DFT results

HISS run on N on Si's site near the interface of nitrided SiO2 on Si(001), at a depth of 2.6 Å in the Si from interface 1 (remark: one site in one model; shallow levels aren't counted; includes a wider rearrangement of the stack; its rebonding leaves an atom further out short of a bond) finished: stable charge with the Fermi level at the VBM of Si = 1 e, stable charge with the Fermi level at the CBM of Si = -1 e
PBEsol ΔSCF on r2SCAN+rVV10 geometries run on NH2/H-terminated GaN(10-10) (one NH2 on each top-layer Ga, one H on each top-layer N), C atom (in C5H7O2, which has no bond to the surface; bonded to 3 H and C; one of 2 alike) of reacted acetylacetone (enol) (split into C5H7O2 (with no bond to the surface) and H (on N)), surface concentration Γ = 1.01 nm⁻² (remark: its lab check passed, but had no case like this; other products may be lower) finished: core-level C 1s binding energy (from the vacuum level of the adsorbate-free surface, calibrated to one measured line) = 289.28 eV
HSE06 on r2SCAN geometries run on amorphous In-Ga-Zn oxide (In:Ga:Zn = 1:4:1), O atom (bonded to 2 Ga and 2 Zn; to 3 Ga and 1 Zn without the defect; 2.79 Å from the defect) at interstitial H (charge -1; as a hydroxyl; nearest metals Zn at 2.4 Å, Ga at 2.5 Å, In at 2.6 Å, Zn at 2.7 Å and Zn at 2.7 Å) (remark: such values missed their lab check; a learned potential made the glass; it may ionize in a larger cell; metals trap two of the electrons, and in HSE06 such forms are almost never as stable as charge +1) finished: quadrupole coupling C_Q of ¹⁷O = -4.48 MHz
RPBE//rev-vdW-DF2 run on CH3CH(CH3)OH(ads) → CH3C(CH3)OH(ads) + H(ads) on Rh(111) at a PF3 precoverage of 3.0 nm⁻², A = 1.01 nm² finished: activation barrier from the adsorbed reactant = 1.20 eV, energy of the transition state less that on the clean surface, both relative to the gas = 0.13 eV
r²SCAN run on amorphous In-Zn oxide (In:Zn = 1:5), Zn atom (bonded to 4 O; 3.31 Å from the defect) at an O vacancy (charge +2; the missing O was bonded to 1 In and 2 Zn; nearest metals In at 2.1 Å, Zn at 2.3 Å, Zn at 2.4 Å, Zn at 3.1 Å and Zn at 3.1 Å) (remark: such values missed their lab check; a learned potential made the glass) finished: quadrupole coupling C_Q of ⁶⁷Zn = 30.8 MHz, field-gradient asymmetry η = 0.54
HSE run on zincblende gallium monoarsenide, Be-vacancy pair (BeGa–VAs), charge +1, spin 1/2, about Cs symmetry, nucleus: As with 4 Ga at 2.45 to 2.47 Å, 2.45 Å from the atom with the most spin (remark: this charge is never the stable one; the isotropic part lacks core polarization; in a test radical the isotropic part was over 25% off the all-electron value) finished: principal ⁷⁵As hyperfine value (smallest in size) = 27.3 MHz, principal ⁷⁵As hyperfine value (middle in size) = 31.1 MHz, principal ⁷⁵As hyperfine value (largest in size) = 75.8 MHz
r2SCAN+rVV10//rev-vdW-DF2 run on cyclo[C(CCH3)CHCHCHCH]* on Co/Si-terminated CoSi2(110) (remark: the same calculation in rev-vdW-DF2 missed its lab check; the surface itself rearranges) finished: formation energy (against CH4(g) and H2(g)) = 7.10 eV
LAK on r2SCAN geometries run on Ga2O3 in the amorphous state, O atom (bonded to 3 Ga at 1.86 to 1.94 Å) (the lower in coupling of 2 such), sample 6, generated by quenching, no defect introduced (remark: such values missed their lab check; a learned potential made the glass) finished: quadrupole coupling C_Q of ¹⁷O = 5.16 MHz
harmonic transition-state theory on rev-vdW-DF2 run on reaction Zr(MeCp)2* → Zr(MeCp)* + (MeCp)* on Si-terminated ZrSi2(021) (axes c < a < b) (remark: this method missed its lab check on barriers; DFT didn't follow the whole path) finished: log10 of the forward rate constant in s⁻¹ (200 °C) = 1.1, log10 of the forward rate constant in s⁻¹ (300 °C) = 3.2, log10 of the forward rate constant in s⁻¹ (400 °C) = 4.7, log10 of the backward rate constant in s⁻¹ (300 °C, per site at unit coverages) = -0.1
ωB97M-V/SMD//B3LYP-D4 with no outer waters and a literature proton hydration energy run on [B(C6H5O2)(OH)2] = [B(C6H4O2)(OH)2]⁻ + H⁺ in aqueous solution, ligand, in any protonation state: catecholate (remark: this method missed its lab check; the method's mean absolute error on like measurements is 4.1 log units) finished: pKa at 25 °C = 1.4, standard Gibbs energy of reaction at 25 °C = 8.2 kJ/mol
r2SCAN+rVV10 run on isolated slab with 6 metal-atom layers built from bulk P42/nmc HfO2 in the (101) orientation, indexed on a 3.6 × 3.6 × 5.2 Å cell, with 2 H2O taken up on each face, doped with 1 La for Hf and 1 interstitial H per 45 Å² cell, dopants in the outermost cation layer at the face with the lower vacuum level before doping (remark: not checked against measurements; includes the doped film's leaving its phase) finished: solution energy (taking up hexagonal La2O3 and H2O and giving off monoclinic HfO2) = -1.930 eV per La
HSE06//r2SCAN+rVV10 run on initially bare Si0.5Ge0.5(100), with buckled dimers (p(2×2)), after adsorbing 8.2 Cl per nm², removal of one surface atom as GeCl4(g), 1.23 nm² cell (remark: not checked against measurements; a rebuilt layer, which a real surface needn't reach; an upper bound; one random arrangement of the alloy) finished: removal energy (at the easiest site found, with any ligands taken from the surface) = 4.41 eV